| compound | symmetry | system | method | remark | result |
|---|---|---|---|---|---|
| Mn2HgS3 | Imm2 | - | DFT-PBE | - | total magnetic moment per atom 1.67 Bohr magnetons per atom |
| MgPbO2(100) slab | P4/nmm | 4.0 Å thick | PBE+D3(BJ) | doubtful: it includes the strain energy of another functional's geometry | surface energy γ 0.89 J m-2 |